Computed values

With r2SCAN, we obtain for BaCa6 (C2/m) a volume per atom of 46.1 Å³ per atom.
Calculations on HgGaTeCl (P3m1) with r²SCAN+rVV10 yield a volume per atom of 31.9 Å³ per atom.
Calculations on CaPt2Ga (R-3m) with r2SCAN yield a volume per atom of 18.1 Å³ per atom.
With r²SCAN+rVV10, we obtain for RbTbSeS (R3m) a volume per atom of 28.6 Å³ per atom.